compound, space group, case, method, remark, result
gas-phase reaction Hf(CH3O)(MeCp)2(CH3) + cyclo[OSiH2OSiH2] → Hf(OSiH2OSiH2OCH3)(MeCp)2(CH3), -, second reactant: a molecular model of a siloxane ring of two Si; surface modeled: silica, ωB97X-D3(BJ), -, entropy change at 298 K and 1 bar from the separated reactants to the singlet activated complex of step 2 of 2 -213.3 J/(mol K); zero-point correction to the barrier measured from the separated reactants for step 2 of 2 on the singlet pathway 11.8 kJ mol⁻¹
"NH2/NH3-terminated AlN(0001), with NH2 on 3/4 and NH3 on 1/4 of the topmost Al atoms", -, "aniline adsorbed, 1.00 nm² cell", transition-state theory on ωB97M-V//r2SCAN+rVV10, not checked against measurements; the polar slab has an unscreened field, "Ea(molecular desorption, 250 °C) in the Arrhenius rate law 0.62 eV; log10 of the molecular desorption rate constant in s⁻¹ at 150 °C 9.3; log10 of the molecular desorption rate constant in s⁻¹ at 250 °C 10.7; log10 of the molecular desorption rate constant in s⁻¹ at 350 °C 11.7; log10 of the molecular desorption rate constant in s⁻¹ at 450 °C 12.3"
the reaction CH3NCH* → CH3NC* + H* on Al-terminated RuAl(100), -, -, harmonic transition-state theory on r2SCAN+rVV10//rev-vdW-DF2, the same calculation in rev-vdW-DF2 missed its lab check on barriers, "200 °C forward rate constant, log10(k/s⁻¹) 3.1; 300 °C forward rate constant, log10(k/s⁻¹) 4.8; 400 °C forward rate constant, log10(k/s⁻¹) 6.0; lg(k_rev/s⁻¹) at 300 °C, site-normalised, unit coverages 12.4"
Cu, Fm-3m, "in uniaxial strain normal to (110), lateral lattice held", PBEsol, past the first instability in r2SCAN, true tensile stress σ at ε = 33% 23.3 GPa; true tensile stress σ at ε = 36% 23.5 GPa; true tensile stress σ at ε = 39% 23.6 GPa; true tensile stress σ at ε = 42% 23.6 GPa; true tensile stress σ at ε = 45% 23.6 GPa; true tensile stress σ at ε = 48% 23.6 GPa
β-Si3N4(0001) with 6.0 OH/nm² and 6.0 NH/nm², -, "reaction O-[C3H9Si]* + Ru(EtCp)2 → O-Ru(EtCp)* + [C3H9Si]EtCp (Ru(EtCp)2 = bis(ethylcyclopentadienyl)ruthenium) at a full inhibitor layer of (dimethylamino)trimethylsilane (bound by SiMe3(NMe2) + H* → SiC3H9* + C2H7N; 2.0 per nm²), 1.50 nm² cell", r2SCAN+rVV10, "not checked against measurements; from a constrained structure, not a true saddle; the slab has a lower form", ΔE‡ relative to the separated reactants 4.73 eV; activation barrier relative to the adsorbed state 5.36 eV
aqueous cleavage of the Ti-N bond of Ti(OH)3-NH2 (a cluster model of the oxidised surface of a nitride of Ti) by HO2⁻ (keeping its O-O bond), -, "3 further explicit waters, etchant at 1 mol/L, a path on which the metal first binds the new group", PBE0-D3(BJ)/SMD//B3LYP-D4, "this method missed its lab check; the metal has fewer neighbors than in many solids, so may react far more easily than its film; the metal may hold too few waters; ωB97M-V's barriers on metals are below measured ones", Gibbs energy of activation at 25 °C taken as the largest increase from the reactants or any preceding minimum 41.6 kJ mol⁻¹; log10 of the per-bond transition state theory rate in s⁻¹ at 25 °C in 1 M etchant 5.5
gaseous Co(MeCp)⁻, -, "quartet, anion of: (methylcyclopentadienyl)cobalt", PBE0-D3(BJ)//ωB97X-D3(BJ), "the doublet is spin-contaminated, so the true gap may differ much", electronic energy of the S = 1/2 state relative to the S = 3/2 state 0.28 eV
"ZrO2:Sc,F (Pbcn, Sc cation fraction 12.5%, F anion fraction 6.25%)", -, "stress-free, one quasi-random Zr28Sc4O60F4 cell", r2SCAN+rVV10, not checked against measurements, minimum pseudocubic lattice parameter 5.009 Å; middle pseudocubic lattice parameter 5.197 Å; longest pseudocubic axis 5.632 Å
O_i in low-density a-InGaZnO4 (ρ = 4.75 g/cm³), -, "at a site where it rests at charge 0 as a peroxide ion, with O bonded to Zn at 1.96 Å, Ga at 2.13 Å, and O bonded to Zn at 2.02 Å, In at 2.16 Å, Fermi level at the conduction band minimum, against ½O2", DD-PBE0, "a learned potential made the glass; not checked against measurements, and a related check on crystals missed; a single hole may be bound too weakly; one site in one model", formation energy at charge -1 -0.76 eV
polar orthorhombic ZrO2 with Ce substituting for 9.38% of the cations, -, "stress-free, one quasi-random Zr29Ce3O64 cell, uniform polarization reversal with oxygen crossing the cation planes, through Pbcm", PBEsol, not checked against measurements, "polarisation switching barrier 134.3 meV per formula unit; ΔE between final and initial polarization states, E_final − E_initial, with dopants kept on their original sites -0.2 meV per formula unit; Ps along c (ΔP/2) 69.9 μC/cm²"
amorphous In-Ga-Zn oxide (In:Ga:Zn = 5:1:3), -, "In atom (neighbours O at 2.06, 2.11, 2.13, 2.14 and 2.33 Å; nearest metal In at 3.16 Å; 5.13 Å from the defect) at an O vacancy (charge +1; the missing O was bonded to 1 Ga and 2 Zn; nearest metals Ga at 1.8 Å, Zn at 2.0 Å, Zn at 2.2 Å, In at 2.9 Å and Ga at 3.4 Å)", LAK on r2SCAN geometries, not checked against measurements; a learned potential made the glass; the isotropic part lacks core polarization; this form is never the stable one in HSE06, isotropic hyperfine interaction with the indium-115 nucleus 41.0 MHz; ¹¹⁵In hyperfine coupling tensor principal component (smallest in magnitude) 39.0 MHz; ¹¹⁵In hyperfine coupling tensor principal component (intermediate in magnitude) 39.4 MHz; largest-magnitude eigenvalue of the In-115 hyperfine matrix 44.6 MHz
the Σ3 (33-2)/(-1 -1 14)[1-10] asymmetric tilt grain boundary in bcc W, -, -, r2SCAN + Landauer transport, this method missed its lab check; may not be converged, "specific resistance 1.44 fΩ m²; electron reflection coefficient R (mean), (33-2) side incidence 54.2 %; electron reflection coefficient R (mean), (-1 -1 14) side incidence 56.3 %; specific Landauer conductance (per unit area) 0.3849 ×10¹⁵ S/m²"
α-Al2O3, -, "Va_{O}–Va_{O} center, charge -1, spin 1/2, about Ci symmetry, nucleus: O with 4 Al at 1.84 to 1.99 Å, 3.97 Å from the atom with the most spin, mean of 2 alike", HSE06, -, ¹⁷O isotropic hyperfine coupling constant -43.1 MHz; ¹⁷O dipolar hyperfine coupling T (A∥ = a_iso + 2T) -3.04 MHz; ¹⁷O quadrupole coupling constant 2.50 MHz; quadrupolar asymmetry parameter ηQ 0.59; atomic spin population (Voronoi partitioning) 0.024 electrons; site-projected net spin of s character (PAW sphere) 0.004 electrons
3C-SiC, F-43m, "vacancy of Si, 3C polytype, charge +1, spin 1/2, about C2v symmetry, nucleus: C with 3 Si at 1.84 to 1.85 Å, with the most spin, mean of 2 alike", DD-PBE0 on HSE06 geometries, "a lower, rearranged state exists; the state is in doubt; may be spin-contaminated", "A_iso(¹³C) 89.7 MHz; dipolar part of the ¹³C hyperfine interaction, (A∥ − A_iso)/2 53.7 MHz; atomic spin population (Voronoi partitioning) 0.634 electrons"
second TS of F⁻-induced Hf–O bond scission in aqueous Hf(OH)3-OHf(OH)3 (a molecular model of HfO2), -, "1 further explicit water, etchant at 1 mol/L, a path on which the metal first binds the new group; at this point: H transfer", B3LYP-D4/C-PCM, -, interatomic distance r(Hf-O) for the bond to the departing group 2.061 Å; absolute value of the imaginary frequency 1294 cm^-1
bare m-WO3(001) surface, -, "ordered monolayer of the thiol C12H23F3S (R-SH → RS* + H*, R = 12,12,12-trifluorododecyl, H* on a surface anion), 1.84 molecules per nm², 1 per cell", BEEF-vdW on rev-vdW-DF2 geometries, "this kind of calculation missed its lab check; such changes were mostly too negative; protons moved, so the layer isn't quite the equation's product", "work function change upon coating (vacuum level shift, no band bending) -1.05 eV"
SiH2F2 adsorbate on a Mo/Si-terminated (110) slab of tetragonal MoSi2, -, -, detailed balance with unit sticking on rev-vdW-DF2, this method missed its lab check on binding energies, log10(k_des/s⁻¹) at 200 °C 3.1; log10(k_des/s⁻¹) at 300 °C 5.4; log10(k_des/s⁻¹) at 400 °C 7.0
the aqueous equilibrium [FeCl2(H2O)4] + Cl⁻ ⇌ [FeCl3(H2O)2]⁻ + 2 H2O, -, -, LC-ωPBE-D3(BJ)/SMD//B3LYP-D4 with no outer waters, the same calculation in ωB97M-V/SMD missed its lab check; the method's mean absolute error on like measurements is 8.8 log units, decadic logarithm of the complexation constant at 25 °C 8.7
isolated neutral Sr–Te atom pair, -, lowest electronic state found, scalar-relativistic r2SCAN, -, energy of the HOMO with the atoms 0.3 Å apart -3.49 eV; energy of the HOMO with the atoms 0.35 Å apart -3.83 eV; energy of the HOMO with the atoms 0.4 Å apart -3.61 eV; energy of the HOMO with the atoms 0.45 Å apart -4.03 eV; energy of the HOMO with the atoms 0.5 Å apart -4.60 eV; energy of the HOMO with the atoms 0.6 Å apart -4.36 eV
Si2N2O, Cmc21, "O_{N}–Va_{Si} center, charge -3, C1 symmetry, further mode above the host's phonon bands: the highest of 2, largest on an N with 2 Si as neighbours", r²SCAN, -, harmonic vibrational wavenumber 1281 cm^-1
"substrate-free HfO2 film 6 cation layers thick, cut parallel to the (001) plane of the non-polar Pbcn crystal", -, "indexed on a 4.9 × 5.7 × 5.2 Å cell, bare", r2SCAN on r2SCAN+rVV10 geometries, not checked against measurements, γ_surf (mean of both faces) 1.8 J/m²; excess energy over the monoclinic bulk crystal (space group P21/c) 615.2 meV per cation; energy of the uncleaved crystal above the bulk monoclinic phase (space group P21/c) 92.7 meV per cation; unsigned vacuum potential jump ΔV_vac between opposite faces 0.00 eV
amorphous oxide of In and Zn in the atomic ratio 1:1, -, "In atom (bonded to 5 O at 2.03 to 2.40 Å), defect-free, quenched sample 2", r2SCAN with semicore states, "such values missed their lab check, which had only other elements; a learned potential made the glass", ¹¹⁵In quadrupolar coupling constant C_Q 233 MHz
the Σ33 (714)[11-2] symmetric tilt grain boundary in bcc Mo, -, -, RPBE, not checked against measurements, work of separation (W_sep) 3.82 J/m²
O interstitial in amorphous In-Ga-Zn-O (In:Ga:Zn = 10:1:1), -, "charge -1, with O bonded to Ga at 1.97 Å, In at 2.14 Å, In at 2.20 Å, In at 2.20 Å", r²SCAN, a learned potential made the glass, QTAIM charge of that O atom -1.31 e